DFT results

formula  space group  system  theory  remark  result  experimental value
InSiTe3  P-31m  +0.8% biaxial strain in the (0001) plane  DFT-LDA  -  energy relative to the unstrained cell 1.082 meV/atom; mean in-plane stress, positive in tension 0.744 GPa  -
calcium rhodium gallium silicide CaRh2GaSi  I4mm, #107  10 GPa  optB88-vdW  -  density of states within about 0.2 eV of the Fermi level 0.412 states/eV per atom  -
TiSi3C4  Amm2, #38  -  WC  -  theoretical smallest direct gap 1.633 eV  -
MgScNi intermetallic  I4mm, #107  -  optPBE-vdW  -  elastic Debye temperature 363.9 K  -
SnHfS3Te  P3m1, #156  -  HSE06+D3(BJ)  -  theoretical band gap 0.00 eV  -
Ta4Nb3  P6/mmm  -2.4% biaxial strain in the (0001) plane  AM05  -  volume 17.6 Å³/atom  -
rubidium copper selenide RbCuSe  P6_3/mmc, #194  -  PET-OMat-S (machine-learned potential)  -  volume 26.7 Å³/atom  -
Ti2In  Cmcm  -0.75% biaxial strain in the (001) plane  PET-OMat-S (machine-learned potential)  -  volume 18.5 Å³/atom  -
YMgNO  P4/mmm, #123  -  MACE-MPA-0 (machine-learned potential)  -  energy of formation -2.12 eV/atom  -
BaCaAg2Sn2 intermetallic  C2, #5  -  BLYP  doubtful: it includes the strain energy of another functional's geometry  energy of mixing from BaAgSn and CaAgSn in the Imm2 structure 12.32 meV/atom  -
BaSrW2O8  I-4m2  -  PET-MAD-S 1.6 (machine-learned potential)  -  elastic constant C44 17.20 GPa; highest zone-centre vibration of the computed cell 955.5 cm⁻¹; Poisson's ratio (Hill average) 0.336; longitudinal speed of sound in a polycrystal 4.099 km/s; transverse speed of sound in a polycrystal 2.035 km/s; elastic Debye temperature 258.8 K  -
barium tantalum oxide BaTa2O6  P-31m, #162  (11-20) biaxial strain, ε = -1.5%  SevenNet-l3i5 (machine-learned potential)  -  volume 15.8 Å³/atom  -
CaGe2O5  P-1  -1% biaxial strain in the (100) plane  HSE06 hybrid DFT  -  theoretical smallest direct gap 4.814 eV; energy relative to the unstrained cell 2.179 meV/atom; mean in-plane stress, positive in tension -3.081 GPa  -
AuZn3 intermetallic  Pm-3m, #221  using the AuNi3 cell parameters  r2SCAN meta-GGA  -  theoretical band gap 0.00 eV  unstrained AuZn3 (primitive cubic, Pm-3n): band gap = 0 eV (a metal, no gap)
NiCo2Sn2 intermetallic  P3m1, #156  -  DFT (PBEsol)  -  energy of formation -0.07 eV/atom  -
strontium titanium lead oxide Sr2TiPbO6  Fm-3m, #225  using the Ba2TiPbO6 cell parameters  DFT-LDA  -  theoretical smallest direct gap 1.552 eV  -